Calculated properties

r²SCAN+SOC gives a (11-20)-oriented La2SbSe surface [R-3m, No. 166] (4.4-Å-thick slab) (remark: doubtful) an electronic DOS in a window of about ±0.2 eV centered on the Fermi energy of 0.709 states/eV per atom.

SOGGA predicts that a (110) thin film of AgAu2Nb (about 8 Å thick, with zinc in place of the outermost silver) (remark: doubtful) has an electronic DOS in a window of about ±0.2 eV centered on the Fermi energy of 0.829 states/eV per atom.

DFT (PBEsol) predicts that a (100)-oriented Cu2ZrSi2 surface [I4/mmm, No. 139] (9.3-Å-thick slab) has an electronic DOS in a window of about ±0.2 eV centered on the Fermi energy of 0.483 states/eV per atom.

HISS predicts that Co2MnTa [Fm-3m, No. 225] has an electronic DOS in a window of about ±0.2 eV centered on the Fermi energy of 0.368 states/eV per atom, a degree of spin polarisation around EF of 85.99 % and a largest atomic spin magnetic moment of 3.973 Bohr magnetons.

hybrid DFT (HSE06) gives a (100)-oriented Pd2BaSb2 surface [P4/nmm, No. 129] (7.1-Å-thick slab) an electronic DOS in a window of about ±0.2 eV centered on the Fermi energy of 0.501 states/eV per atom.

optB88-vdW gives a (111)-oriented Pd surface [Fm-3m, No. 225] (13.4-Å-thick slab) an electronic DOS in a window of about ±0.2 eV centered on the Fermi energy of 2.432 states/eV per atom.

DFT (LDA) gives Ta2AuAl [I4/mmm] an electronic DOS in a window of about ±0.2 eV centered on the Fermi energy of 0.588 states/eV per atom and a Fermi velocity averaged over the Fermi surface of 4.571 10⁵ m/s.

HISS predicts that the (010) surface of Ag2GaS3 [Cc] (17.9 Å film) has an electronic DOS in a window of about ±0.2 eV centered on the Fermi energy of 0.471 states/eV per atom.

hybrid DFT (HSE06) gives a (11-20)-oriented AlCu7 surface [R-3m, No. 166] (5.2-Å-thick slab) an electronic DOS in a window of about ±0.2 eV centered on the Fermi energy of 0.264 states/eV per atom.

SOGGA predicts that a (110)-oriented CuW4Ta5 surface [P4/mmm, No. 123] (6.8-Å-thick slab) has an electronic DOS in a window of about ±0.2 eV centered on the Fermi energy of 1.005 states/eV per atom.

DFT (r2SCAN) predicts that a (110) thin film of AgAuMg2 (around 9 Å in thickness) has an electronic DOS in a window of about ±0.2 eV centered on the Fermi energy of 0.326 states/eV per atom.

DFT (PBEsol) gives a (001)-oriented Ti4HfN4 surface [I4/m, No. 87] (6.3-Å-thick slab) an electronic DOS in a window of about ±0.2 eV centered on the Fermi energy of 0.404 states/eV per atom.

rMS-RPBEl predicts that AlPt2CaGe [P4/nmm, No. 129] has an electronic DOS in a window of about ±0.2 eV centered on the Fermi energy of 0.560 states/eV per atom.

DFT (PBEsol) predicts that the (100) surface of La4GeSb [P21/m] (12.2 Å film) has an electronic DOS in a window of about ±0.2 eV centered on the Fermi energy of 0.997 states/eV per atom.

DFT (PBEsol) predicts that a (110)-oriented Zn4YSr3 surface [P4/mmm, No. 123] (5.3-Å-thick slab) (remark: doubtful) has an electronic DOS in a window of about ±0.2 eV centered on the Fermi energy of 0.822 states/eV per atom.

hybrid DFT (HSE06) gives Au3Ba2 [R-3m, No. 166] an electronic DOS in a window of about ±0.2 eV centered on the Fermi energy of 0.472 states/eV per atom.